DFT results

Formula	Space group	System	Functional	Result	experiment
Al₂MnO₄ spinel	No. 227	-2.4% biaxial strain in (001), no Poisson relaxation	PBEsol	largest on-site spin moment 3.743 μB; E_strain 16.37 meV atom⁻¹; mean in-plane stress σ_∥ (positive = tensile) -11.56 GPa	unstrained Al2MnO4 (spinel, Fd-3m): ordered moment 3.3 μB (for Mn, neutron diffraction)
trigonal Al₃InN₄	No. 156	pressurized to 8 GPa	LDA	m_h* (harmonic average over directions) 0.760 m_0	-